Simulation summary

[revPBE] SiC (P3m1): orientationally averaged effective hole mass (harmonic average) = 0.566 m_e [experimental value: SiC (alpha, wurtzite, P63mc): hole mass 1 m_e (300 K)]
[r2SCAN+D3(BJ)] Mo3WS4Se4 (P3m1, trigonal): orientationally averaged effective hole mass (harmonic average) = 0.945 m_e
[DFT-LDA] WMo3S8 (Pmm2), +1% biaxial strain in the (010) plane: orientationally averaged effective hole mass (harmonic average) = 0.709 m_e
[PBE+D4] In5P4As (I-4m2), -1.5% biaxial strain in the (001) plane: orientationally averaged effective hole mass (harmonic average) = 0.077 m_e, elastic strain energy = 3.118 meV atom⁻¹, mean in-plane stress σ∥ (positive = tensile) = -1.290 GPa
[GGA-PBEsol] ZnMg2CdS3Se (Cm, monoclinic), -1.2% biaxial strain in the (001) plane: orientationally averaged effective hole mass (harmonic average) = 0.476 m_e, elastic strain energy = 1.310 meV atom⁻¹, mean in-plane stress σ∥ (positive = tensile) = -0.707 GPa
[PW91] cadmium mercury zinc sulfide (Cd2HgZn2S5) (Cm, monoclinic): orientationally averaged effective hole mass (harmonic average) = 0.289 m_e
[DFT-LDA] GaIn4P4As (Imm2, orthorhombic): orientationally averaged effective hole mass (harmonic average) = 0.086 m_e, Voigt–Reuss–Hill shear modulus = 35.31 GPa, aggregate Young's modulus Y (VRH) = 90.91 GPa, Poisson's ratio (Hill) = 0.287, estimated Vickers hardness (empirical correlation) = 5.332 GPa
[GGA-PBEsol] Cd7S5Se2 (I-4m2, tetragonal): orientationally averaged effective hole mass (harmonic average) = 0.242 m_e
[GGA-PBEsol] TiO2 (P42/nmc), on the lattice of HfO2 (remark: doubtful: two programs disagree under PBEsol): orientationally averaged effective hole mass (harmonic average) = 1.271 m_e [experimental value: unstrained TiO2 (anatase, I41/amd): hole mass 0.8 m_e]
[r2SCAN meta-GGA] strontium lead titanium oxide (Sr2PbTiO6) (Amm2, orthorhombic) (remark: doubtful): orientationally averaged effective hole mass (harmonic average) = 1.196 m_e
[PBEsol+D3(BJ)] CuLiAg2Lu4S8 (Cm, monoclinic), -0.75% biaxial strain in the (001) plane: orientationally averaged effective hole mass (harmonic average) = 0.482 m_e
[r2SCAN meta-GGA] Ge2As2Te5 (P-3m1), at 0.5 GPa (remark: doubtful: the gap is so narrow that the bands may be inverted): orientationally averaged effective hole mass (harmonic average) = 0.036 m_e
[GGA-PBE] InGa4P5 (Imm2), +1.5% uniaxial strain along [100]: orientationally averaged effective hole mass (harmonic average) = 0.181 m_e, elastic strain energy = 1.631 meV atom⁻¹, uniaxial tensile stress (negative in compression) = 1.783 GPa
[GGA-PBEsol] Al3As2Sb (Cm): orientationally averaged effective hole mass (harmonic average) = 0.216 m_e
[r2SCAN+rVV10] tin chloride (SnCl4) (P2/c, monoclinic), on the lattice of ZrCl4 (remark: doubtful): orientationally averaged effective hole mass (harmonic average) = 2.345 m_e
[DFT-LDA] Ti2Si3C5 (P3m1, trigonal), +1.6% uniaxial strain along [1-100] (remark: doubtful): orientationally averaged effective hole mass (harmonic average) = 0.709 m_e
[rSCAN] magnesium cadmium zinc sulfide (MgCdZn3S5) (R3m, rhombohedral): orientationally averaged effective hole mass (harmonic average) = 0.605 m_e
[GGA-PBE] rhombohedral In2O3, -3% uniaxial strain along [0001]: orientationally averaged effective hole mass (harmonic average) = 2.683 m_e
[r2SCAN meta-GGA] barium zirconium titanium oxide (Ba3ZrTi2O9) (Pmm2, orthorhombic), at 8 GPa (remark: doubtful): orientationally averaged effective hole mass (harmonic average) = 1.284 m_e
[GGA-PBEsol] SiGe2N4 (P2_1/m, monoclinic), +4.5% shear strain between [001] and [010]: orientationally averaged effective hole mass (harmonic average) = 1.338 m_e
[GGA-PBEsol] HfSi3O8 (P-4m2, tetragonal) (remark: doubtful): orientationally averaged effective hole mass (harmonic average) = 1.733 m_e
[SCAN] strontium lead zirconium oxide (Sr2PbZrO6) (Fm-3m, cubic), at 5 GPa: orientationally averaged effective hole mass (harmonic average) = 1.267 m_e
[GGA-PBE] CdCsClI2 (Pmmm, orthorhombic), -1% biaxial strain in the (010) plane (remark: doubtful): orientationally averaged effective hole mass (harmonic average) = 0.596 m_e
[r2SCAN meta-GGA] gallium aluminum indium nitride (Ga3AlIn2N6) (P31m, trigonal), +3% uniaxial strain along [1-100]: orientationally averaged effective hole mass (harmonic average) = 0.420 m_e, elastic strain energy = 8.161 meV atom⁻¹, uniaxial tensile stress (negative in compression) = 6.904 GPa
[r2SCAN+D4] Cd6TeS3Se2 (Cm, monoclinic) (remark: doubtful): orientationally averaged effective hole mass (harmonic average) = 0.381 m_e
[PW91] MoSe2, sheet: orientationally averaged effective hole mass (harmonic average) = 0.616 m_e
[RPBE] Mg5S2Se2Te (R3m, rhombohedral): orientationally averaged effective hole mass (harmonic average) = 0.511 m_e
[rev-vdW-DF2] AlB7As8 (P-6m2, hexagonal): orientationally averaged effective hole mass (harmonic average) = 0.387 m_e
[PBE+D3(BJ)] In2SeS (P-6m2, hexagonal): orientationally averaged effective hole mass (harmonic average) = 0.167 m_e, Voigt–Reuss–Hill shear modulus = 16.09 GPa, aggregate Young's modulus Y (VRH) = 40.62 GPa, elastic modulus C11 = 69.32 GPa, elastic modulus C12 = 24.18 GPa
[DFT-LDA] BAl5N5P (P3m1), +0.8% uniaxial strain along [0001]: orientationally averaged effective hole mass (harmonic average) = 0.397 m_e, elastic strain energy = 0.650 meV atom⁻¹, uniaxial tensile stress (negative in compression) = 2.827 GPa
[GGA-PBE] strontium lead tin oxide (SrPbSn2O6) (Pmn2_1, orthorhombic): orientationally averaged effective hole mass (harmonic average) = 1.620 m_e
[GGA-PBEsol] SnSi5C6 (Pm, monoclinic): orientationally averaged effective hole mass (harmonic average) = 0.553 m_e, Voigt–Reuss–Hill shear modulus = 158.6 GPa, aggregate Young's modulus Y (VRH) = 377.3 GPa